Calculated properties

Hg₇TiMg₈ in P4mm; r²SCAN (remark: the magnetic order is undecided); net moment 0.07 μB/atom
HT-TiPtGe in Pnma; r²SCAN; net moment 0.00 μB/atom
spessartine (Al₂Mn₃Si₃O₁₂); HSE; net moment 0.00 μB/atom
V6CN in Pm; r²SCAN; net moment 0.00 μB/atom
AlZnPS in P3m1; HSEsol; net moment 0.00 μB/atom
Ba2ZnHfGeO3 in P4/nmm; r²SCAN; net moment 0.00 μB/atom
Ru₈TiSi₇ in Pm3̄m; revTPSS; net moment 0.00 μB/atom
ZnSmAsO in P4/nmm; r²SCAN (remark: 4f moments left out); net moment 0.00 μB/atom
AlW₃ in P4/nmm; r²SCAN; net moment 0.00 μB/atom
La3SmSi4O5N6 in P213; r²SCAN (remark: 4f moments left out); net moment 0.00 μB/atom
AlSc₃ in P6₃/mmc; r²SCAN; net moment 0.41 μB/atom
Sr₂RbNCl₂ in P3̄m1; r2SCAN+rVV10; net moment 0.00 μB/atom
V₂CuO₆ in Cmce; r2SCAN+rVV10; net moment 0.00 μB/atom
AlRe₃Sc₂ in P6₃/mmc; r²SCAN; net moment 0.00 μB/atom
PdNiTi₆ in P4mm; r²SCAN; net moment 0.00 μB/atom
SnIn₃Te₃I₂ in P3m1; r2SCAN+rVV10; net moment 0.00 μB/atom
CdMgGe₂AsP₃ in P1; r2SCAN+rVV10; net moment 0.00 μB/atom
CuTmO₂ in R3̄m; r²SCAN (remark: 4f moments left out); net moment 0.00 μB/atom
Ti₆Hf₃AgS₁₈ in P3̄m1; r²SCAN; net moment 0.00 μB/atom
Cu2Se in P43212; r²SCAN; net moment 0.00 μB/atom
ordered Zr₂Ge₀.₅Si₀.₅ in P4/mcc; r²SCAN; net moment 0.00 μB/atom
Ga₂₆LaAs₂₇ in F4̄3m; r2SCANh; net moment 0.00 μB/atom
AlLiC in F4̄3m; PBE0; net moment 0.00 μB/atom
Be₃Cu₁₃Ge₂ in P6̄m2; r²SCAN; net moment 0.00 μB/atom